Within LAK on r²SCAN geometries, an O vacancy (charge +1; the missing O was bonded to 2 In and 1 Ga; nearest metals Ga at 1.7 Å, In at 1.9 Å, In at 2.4 Å, Zn at 3.2 Å and Zn at 3.3 Å) in a-InGaZnO4 obtained at a quenching rate of 3 K ps⁻¹ (remark: not checked against measurements; a learned potential made the glass; this form is never the stable one in HSE06) is found to have a standard deviation of the whole ESR pattern from In, Ga and H hyperfine splittings of 109.7 mT, a standard deviation of the whole ESR pattern from In, Ga and H hyperfine splittings (without the nucleus that adds most) of 47.0 mT and a participation ratio of the spin (as a share of a cell of about 170 atoms) of 0.052.